DFT results

formula; theory; remark; result
Nb adatom on Nb(1 ML)/Mo(110), pseudomorphic; transition-state theory on PBEsol with r2SCAN+rVV10's prefactor; "not checked against measurements; the added element's arrangement is assumed"; "hop frequency per pathway in the easiest direction at 25 °C 1.5e+08 s⁻¹; hop frequency per pathway in the easiest direction at 100 °C 9.7e+08 s⁻¹; hop frequency per pathway in the easiest direction at 250 °C 8.5e+09 s⁻¹; hop frequency per pathway in the easiest direction at 400 °C 2.8e+10 s⁻¹"
single Ru adatom on Ru(0001) under 3% biaxial tensile strain; transition-state theory on RPBE with r2SCAN+rVV10's prefactor; not checked against measurements; "hop frequency per pathway in the easiest direction at 25 °C 280 s⁻¹; hop frequency per pathway in the easiest direction at 100 °C 30000 s⁻¹; hop frequency per pathway in the easiest direction at 250 °C 6.1e+06 s⁻¹; hop frequency per pathway in the easiest direction at 400 °C 1.2e+08 s⁻¹"
single adsorbed Cu atom on Cu(111) surface-alloyed with Pb to 25% of the top layer; transition-state theory on PBEsol with r2SCAN+rVV10's prefactor; "not checked against measurements; the added element's arrangement is assumed"; "hop frequency per pathway in the easiest direction at 25 °C 4900 s⁻¹; hop frequency per pathway in the easiest direction at 100 °C 280000 s⁻¹; hop frequency per pathway in the easiest direction at 250 °C 2.7e+07 s⁻¹; hop frequency per pathway in the easiest direction at 400 °C 3.5e+08 s⁻¹"
single Ag atom adsorbed on the Cl-passivated Si(100)-2×1 surface with one Cl per dimer atom; transition-state theory on r2SCAN+rVV10; "this method missed its lab check on barriers; may depend on the cell and k-mesh"; "hop frequency per pathway in the easiest direction at 25 °C 8e+07 s⁻¹; hop frequency per pathway in the easiest direction at 100 °C 5.2e+08 s⁻¹; hop frequency per pathway in the easiest direction at 250 °C 4.4e+09 s⁻¹; hop frequency per pathway in the easiest direction at 400 °C 1.5e+10 s⁻¹"
hafnium adatom on nickel (111); transition-state theory on r2SCAN+rVV10 with RPBE's prefactor; "this method missed its lab check on barriers; only a scale, as the barrier is under 3 kT"; "hop frequency per pathway in the easiest direction at 250 °C 1.1e+11 s⁻¹; hop frequency per pathway in the easiest direction at 400 °C 2.1e+11 s⁻¹"
bismuth adatom on iridium (111); transition-state theory on RPBE with r2SCAN+rVV10's prefactor; the same calculation in r2SCAN+rVV10 missed its lab check on barriers; "hop frequency per pathway in the easiest direction at 25 °C 2.1e+08 s⁻¹; hop frequency per pathway in the easiest direction at 100 °C 1.3e+09 s⁻¹; hop frequency per pathway in the easiest direction at 250 °C 9.7e+09 s⁻¹; hop frequency per pathway in the easiest direction at 400 °C 3e+10 s⁻¹"
a single Co adatom on bare TiN(111), ending in Ti; transition-state theory on rev-vdW-DF2; "the same calculation in r2SCAN+rVV10 missed its lab check on barriers; the program warned about an electronic state; functionals disagree on its spin"; "hop frequency per pathway in the easiest direction at 25 °C 4.3e+09 s⁻¹; hop frequency per pathway in the easiest direction at 100 °C 1.5e+10 s⁻¹; hop frequency per pathway in the easiest direction at 250 °C 6.2e+10 s⁻¹"
isolated Ru adatom on Ru-doped Co(0001) (25% substitution in the first layer); transition-state theory on r2SCAN+rVV10 with RPBE's prefactor; "not checked against measurements; the added element's arrangement is assumed"; "hop frequency per pathway in the easiest direction at 25 °C 1600 s⁻¹; hop frequency per pathway in the easiest direction at 100 °C 110000 s⁻¹; hop frequency per pathway in the easiest direction at 250 °C 1.3e+07 s⁻¹; hop frequency per pathway in the easiest direction at 400 °C 1.9e+08 s⁻¹"
homoepitaxial Al adatom on Al(111) under 3% biaxial compressive strain; transition-state theory on r2SCAN+rVV10; "not checked against measurements; only a scale, as the barrier is under 3 kT"; "hop frequency per pathway in the easiest direction at 25 °C 1e+12 s⁻¹; hop frequency per pathway in the easiest direction at 100 °C 1.3e+12 s⁻¹; hop frequency per pathway in the easiest direction at 250 °C 1.6e+12 s⁻¹; hop frequency per pathway in the easiest direction at 400 °C 1.9e+12 s⁻¹"
a single Cu adatom on W(110) with Ni in a quarter of its top layer; transition-state theory on r2SCAN+rVV10; "not checked against measurements; the added element's arrangement is assumed"; "hop frequency per pathway in the easiest direction at 25 °C 840 s⁻¹; hop frequency per pathway in the easiest direction at 100 °C 67000 s⁻¹; hop frequency per pathway in the easiest direction at 250 °C 1e+07 s⁻¹; hop frequency per pathway in the easiest direction at 400 °C 1.6e+08 s⁻¹"
lone Co adatom on the Al-alloyed Ta(110) surface, with Al in 25% of top-layer sites; transition-state theory on r2SCAN+rVV10; "not checked against measurements; the added element's arrangement is assumed"; "hop frequency per pathway in the easiest direction at 25 °C 0.015 s⁻¹; hop frequency per pathway in the easiest direction at 100 °C 13 s⁻¹; hop frequency per pathway in the easiest direction at 250 °C 29000 s⁻¹; hop frequency per pathway in the easiest direction at 400 °C 2e+06 s⁻¹"
a single Rh adatom on Rh(111) with Mg in a quarter of its top layer; transition-state theory on PBEsol; "not checked against measurements; the added element's arrangement is assumed"; "hop frequency per pathway in the easiest direction at 25 °C 0.00060 s⁻¹; hop frequency per pathway in the easiest direction at 100 °C 0.82 s⁻¹; hop frequency per pathway in the easiest direction at 250 °C 3100 s⁻¹; hop frequency per pathway in the easiest direction at 400 °C 290000 s⁻¹"
a single Ru adatom on Mg(0001); transition-state theory on r2SCAN+rVV10; "this method missed its lab check on barriers; the adatom is metastable, as it's lower once it enters or rearranges the surface; functionals disagree on its spin"; "hop frequency per pathway in the easiest direction at 25 °C 1.4e+10 s⁻¹; hop frequency per pathway in the easiest direction at 100 °C 3.9e+10 s⁻¹"